Computed values

r2SCAN meta-GGA gives Ba2In2O6Sr [C2/m, #12] a ΔH_f of -2.21 eV atom⁻¹.

rMS-RPBEl predicts that Br2FrK2ORb [I4mm, #107] has a ΔH_f of -1.41 eV atom⁻¹.

OFR2 gives BiO4W [Pnc2, #30] (remark: doubtful: it includes the strain energy of another functional's geometry) a ΔH_f of -1.70 eV atom⁻¹.

MS2 predicts that ordered Ga0.5Al0.25In0.25As0.75Sb0.25 [Cm, #8] (remark: doubtful: it includes the strain energy of another functional's geometry) has a ΔH_f of -0.30 eV atom⁻¹.